Calculated properties

A Sc dopant on a Si site next to a Ga dopant on a Si site in 4H-silicon carbide (4H polytype, charge -1, spin 1/2, on the hexagonal site of Si and the quasi-cubic site of Si, about Cs symmetry, nucleus: C with 3 Si at 1.82 to 1.85 Å and 1 Sc at 2.10 Å, 3.59 Å from the atom with the most spin, mean of 2 alike) was studied in HSE06, where its smallest-magnitude principal value of the ¹³C hyperfine tensor equals -0.42 MHz, its A(¹³C) principal value (second largest in magnitude) equals -0.84 MHz, its ¹³C hyperfine principal value A_zz (largest in magnitude) equals 7.80 MHz and its core spin-polarisation contribution to the ¹³C Fermi contact term equals -2.94 MHz.

Within HSE06, Ni at a substitutional site in carbon (C) (Fd-3m) (charge -2, spin 1, about C3v symmetry, nucleus: C with 4 C at 1.48 to 1.56 Å, 2.51 Å from the atom with the most spin, mean of 3 alike) is found to have a smallest-magnitude principal value of the ¹³C hyperfine tensor of 5.45 MHz, an A(¹³C) principal value (second largest in magnitude) of 5.90 MHz, a ¹³C hyperfine principal value A_zz (largest in magnitude) of 9.13 MHz and a core spin-polarisation contribution to the ¹³C Fermi contact term of -0.44 MHz.